Formula	Symmetry	System	Theory	Remark	Work function [eV]
Ni$_{2}$La$_{3}$Ge$_{2}$	Immm	(100)-oriented surface, 10.6 Å thin film	DFT-LDA	-	3.3
IrLa$_{3}$	-	(100)-oriented film, approx. thickness 11 Å, Y instead of the outermost La	GGA-PBEsol	-	3.1
Sc2ZrO	P63/mmc	(11-20) surface, 6.3 Å film	HISS	-	3.3
BiAsSe$_{3}$	-	neutral As$_{\mathrm{Se}}$ (next to 3 As and 3 Bi) in a sheet, 45-atom simulation cell	GGA-PBEsol	doubtful	5.7